{"formula": "wurtzite GaN", "sg": "P63mc", "case": "Ca on Ga's site next to S on N's site, charge +1, spin 1/2, about Cs symmetry, nucleus: Ga with 4 N at 1.93 to 1.95 Å, 4.64 Å from the atom with the most spin, mean of 2 alike", "xc": "r2SCAN on HSE06 geometries", "⁶⁹Ga nuclear quadrupole coupling eQV_zz/h [MHz]": -4.77, "spin-up minus spin-down electron count in the atom's Voronoi cell [electrons]": 0.004}
{"formula": "β-Ga2O3", "case": "indium-oxygen pair (In_Ga–O_i), charge -1, spin 1/2, on the Ga site with 6 O at a mean 2.00 Å, about C1 symmetry, nucleus: Ga with 5 O at 1.85 to 2.10 Å, 2.1 Å from the atom with the most spin, mean of 2 alike", "xc": "PBEsol on HSE06 geometries", "remark": "this charge is never the stable one", "⁶⁹Ga nuclear quadrupole coupling eQV_zz/h [MHz]": -22.1, "spin-up minus spin-down electron count in the atom's Voronoi cell [electrons]": -0.006}